DFT results

Within rMS-RPBEl, Bi1 Lu1 O2 (No. 166) (remark: doubtful: it includes the strain energy of another functional's geometry) is found to have a heat of formation of -2.2 eV atom⁻¹.
Within rev-vdW-DF2, P1 Se2 V2 (No. 166) is found to have a heat of formation of -0.7 eV atom⁻¹.
Ag3 Na2 P2 Rb1 (No. 166) was studied in PET-OMAD-S (machine-learned potential), where its heat of formation equals -0.3 eV atom⁻¹.
Bi1 Cd1 P1 Sr2 (No. 123) was studied in DFT-r2SCAN, where its heat of formation equals -0.8 eV atom⁻¹.
L21 NbRu₂Al was studied in MS1, where its heat of formation equals -0.8 eV atom⁻¹.
Within SevenNet-0 (machine-learned potential), Cu1 O1 S1 Sc1 (No. 166) is found to have a heat of formation of -1.9 eV atom⁻¹.
Within MS-B86bl, N1 Ti2 Zr1 (No. 65) is found to have a heat of formation of -1.0 eV atom⁻¹.
Within DFT-PBEsol, Co1 Si3 Zr2 (No. 194) is found to have a heat of formation of -0.8 eV atom⁻¹.
Within RPA@r2SCAN, Ge1 H4 (No. 217) is found to have a heat of formation of 0.1 eV atom⁻¹.
Se1 Te2 (No. 164) was studied in DFT-r2SCAN (remark: doubtful: it includes the strain energy of another functional's geometry), where its heat of formation equals 0.1 eV atom⁻¹.
Within DFT-HSE06, Hf15Co (Cmmm) (remark: doubtful: it includes the strain energy of another functional's geometry) is found to have a heat of formation of 0.2 eV atom⁻¹.
HfTe5 (Cmcm) was studied in BEEF-vdW, where its heat of formation equals -0.4 eV atom⁻¹.
Mg4Rh2PtAu (R-3m) was studied in MS0 (remark: doubtful: it includes the strain energy of another functional's geometry), where its heat of formation equals -0.7 eV atom⁻¹.
Ge2 Hf2 Nb1 (No. 127) was studied in DFT-HSE06 (remark: doubtful: it includes the strain energy of another functional's geometry), where its heat of formation equals -0.8 eV atom⁻¹.
Within rVV10, Re2 S7 Te1 W2 (No. 6) is found to have a heat of formation of -0.5 eV atom⁻¹.
Within MACE-MPA-0 (machine-learned potential), Fe1 Mn1 (No. 166) (remark: not the ground state) is found to have a heat of formation of 0.1 eV atom⁻¹.